Computed values

Calculations on Hf on In's site next to a vacancy of In in InGaZnO4 (P2/m) (Ga and Zn ordered in rows, charge -1, spin 1/2, on the In site with 6 O at a mean 2.19 Å and the In site with 6 O at a mean 2.19 Å, about C1 symmetry, nucleus: Zn with 5 O at 1.97 to 2.20 Å, 2.02 Å from the atom with the most spin) with DD-PBE0 on HSE06 geometries (remark: the isotropic part lacks core polarization) yield an isotropic ⁶⁷Zn hyperfine coupling a of -17.5 MHz and an axial ⁶⁷Zn hyperfine coupling b (A∥ = a + 2b) of 1.96 MHz. Calculations on Vac_Zn-Li_Zn in wurtzite ZnO (charge -2, spin 1/2, about C1 symmetry, nucleus: Zn with 4 O at 1.95 to 1.97 Å, 1.97 Å from the atom with the most spin) with DD-PBE0 on HSE06 geometries (remark: the isotropic part lacks core polarization) yield an isotropic ⁶⁷Zn hyperfine coupling a of -20.7 MHz and an axial ⁶⁷Zn hyperfine coupling b (A∥ = a + 2b) of -1.80 MHz.